Simulation summary

TiNiSi-type PtTiGe, +3% shear strain between [001] and [100] / TM (remark: doubtful: the average over energy may be far from the value at the Fermi level itself, and can even change the other way) / density of states within about 0.4 eV of the Fermi energy 0.451 states/eV per atom
Al2SeSCl2 (space group Pm), +2.4% uniaxial strain along [010], other dimensions held / r2SCAN+D3(BJ) / strong-absorption onset (α = 10 μm⁻¹) 4.858 eV / optical reflectance for 589 nm light 12.03 % / 589 nm refractive index 2.062 / imaginary refractive index (589 nm) 0.000 / 193 nm refractive index 2.544 / imaginary refractive index (193 nm) 1.619
BP (boron phosphide) (space group P63/mmc), +1.5% biaxial strain in the (0001) plane / HSE06 / electron effective mass m* 0.45 m₀ [measured: unstrained BP (zincblende, F-43m): electron mass = 0.67 m_e (300 K)]
Sr2Cu2Al (space group R-3m), +2.4% biaxial strain in the (0001) plane / HSEsol / calculated E_gap 0.00 eV